Simulation summary

Q: What does PBEsol give for Ca4MgO5 in I4/m?
A: The softest optical mode frequency at q = 0 (negative if unstable) is -57.30 cm-1.

Q: What does HSE06 give for ordered Hf0.75Ti0.25C in Pm-3m?
A: The calculated VBM–CBM gap is 0.00 eV.

Q: What does HSE06 give for ordered K0.5Na0.5AuTe in Amm2?
A: The calculated direct gap E_g,dir is 2.672 eV and the direction-averaged hole mass m_h (harmonic mean) is 0.653 m_e.

Task: estimate the r²SCAN result for In2Ga4AlP7 in Imm2 (-2% uniaxial strain along [100]).
Answer: average volume per atom 21.5 Å³ per atom

Task: estimate the HSE06 result for ordered PbSe0.6Te0.4 in C2/m.
Answer: calculated direct gap E_g,dir 0.967 eV

Task: estimate the MACE-MPA-0 (machine-learned potential) result for ordered Ta0.75Nb0.25AsSe in Pm (remark: doubtful: it relaxed to a cell whose proportions differ from the given one's by over 8%).
Answer: B_0 113 GPa

Q: What does r²SCAN give for B2S3 in Cmc2_1 (+1% strain along [100], no Poisson relaxation) (remark: without LO-TO splitting)?
A: The ω_max(Γ) is 713 cm-1.

Q: What does PBEsol give for ordered In0.75Al0.25P0.75Sb0.25 in Pmm2 (lattice fixed to that of In3AlAs3Sb)?
A: The softest optical mode frequency at q = 0 (negative if unstable) is 61.09 cm-1.

Task: estimate the PBEsol result for Ag2Au3 in I4/mmm (remark: doubtful).
Answer: density of states within about 0.2 eV of the Fermi energy 0.235 states/eV per atom

Task: estimate the PBEsol result for ferruccite (NaBF4) in Cmcm.
Answer: formation enthalpy -2.98 eV/atom
Measurements on it find a formation enthalpy of -1844.7 kJ/mol (298 K).

Q: What does PET-OMat-S (machine-learned potential) give for Li2KSb in Fm-3m?
A: The polycrystalline longitudinal elastic wave velocity v_l is 3.649 km s⁻¹, the transverse sound velocity v_t of the polycrystalline aggregate is 1.996 km s⁻¹ and the Debye temperature from elastic wave velocities is 231.5 K.

Q: What does HSE06 give for Sr2LaYAg2Se6 in Cm (on the lattice of Sr2YLuAg2Se6)?
A: The calculated direct gap E_g,dir is 1.379 eV.

Q: What does r²SCAN give for PdAg3Ta2 in Pm (remark: doubtful: the reference from which the result counts may be unsound)?
A: The mixing energy relative to TaPd2 and TaAg2 in the Cmcm structure is -8.109 meV atom⁻¹.

Q: What does r²SCAN give for TiW2NbC4 in Cmm2?
A: The ρ_calc is 10.72 g/cc, the average nearest-neighbour interatomic distance is 2.185 Å, the cell parameter a is 5.625 Å, the unit-cell edge length b is 5.931 Å, the c-axis lattice parameter is 5.169 Å and the average nearest-neighbor distance at the 6-coordinate Ti site is 2.248 Å.

Q: What does optB88-vdW give for InCuSc in F-43m (lattice fixed to that of ScZnIn)?
A: The density of states within about 0.2 eV of the Fermi energy is 1.238 states/eV per atom and the Fermi velocity averaged over the Fermi surface is 2.610 10⁵ m/s.

Task: estimate the r²SCAN result for Hf2CoN in Cmcm (-0.8% uniaxial strain along [010]).
Answer: first-shell Co bond distance (max.) 2.829 Å and average strain perpendicular to the loading direction 0.249 %

Task: estimate the LDA result for CsKS2 in Imm2.
Answer: softest optical mode frequency at q = 0 (negative if unstable) 72.10 cm-1

Task: estimate the r²SCAN result for ordered Ga0.5Al0.5BP2 in Amm2 (remark: without LO-TO splitting).
Answer: ω_max(Γ) 678 cm-1

Q: What does PBEsol on HSE06 bands + spin-orbit coupling give for 2H-WTe2 in P6_3/mmc (remark: doubtful)?
A: The electron mobility averaged over all directions at 300 K is 128.9 cm² V⁻¹ s⁻¹, the basal-plane component of the electron mobility tensor at 300 K is 137.8 cm² V⁻¹ s⁻¹, the c-axis electron mobility at 300 K is 111.1 cm² V⁻¹ s⁻¹, the p-type carrier mobility at 300 K (orientational average) is 693.0 cm² V⁻¹ s⁻¹ and the basal-plane hole mobility at 300 K is 948.0 cm² V⁻¹ s⁻¹.

Q: What does r²SCAN give for WNb4CN4 in P-6m2?
A: The ρ(300 K) is 40.8 micro-ohm cm.

Q: What does optPBE-vdW give for Pt3Ru in I4/mmm?
A: The density of states within about 0.2 eV of the Fermi energy is 1.448 states/eV per atom and the Fermi velocity averaged over the Fermi surface is 3.366 10⁵ m/s.

Task: estimate the HSE06 result for WVNb in P4/nmm.
Answer: density of states within about 0.2 eV of the Fermi energy 0.843 states/eV per atom

Q: What does r2SCAN+rVV10 give for Hf2ZrS2Se4 in C2?
A: The average nearest-neighbor distance at the 6-coordinate Zr site is 2.649 Å.

Task: estimate the HSE06 result for WO3 in P-42_1m ((100)-plane biaxial strain: -2.25%).
Answer: calculated direct gap E_g,dir 2.878 eV and strain energy E_s 3.330 meV atom⁻¹
In the lab, unstrained WO3 (P21/c) shows a smallest direct gap of 3.5 eV (direct optical gap, photoelectrochemical).

Q: What does HSE06 give for SrZnP in C2/m?
A: The average nearest-neighbor distance at the 9-coordinate Sr site is 3.183 Å.

Q: What does HISS give for Au3HfS4 in P-43m?
A: The B_0 is 29 GPa.

Task: estimate the r2SCAN+rVV10 result for Co3Fe5 in R32.
Answer: average volume per atom 11.5 Å³ per atom

Q: What does PBE0 give for Li2BaCaAs2 in P-3m1?
A: The calculated VBM–CBM gap is 1.88 eV.

Task: estimate the PBEsol result for Au2CaSe2 in P-3m1.
Answer: average volume per atom 23.4 Å³ per atom

Q: What does LDA give for AgCd in I4_1/amd (remark: doubtful)?
A: The Fermi velocity averaged over the Fermi surface is 13.09 10⁵ m/s.

Q: What does PBEsol give for AlGaInN3 in Pmm2?
A: The B_0 is 172 GPa.

Q: What does r²SCAN give for KHTe in P21/m?
A: The average electron effective mass is 0.68 m_e.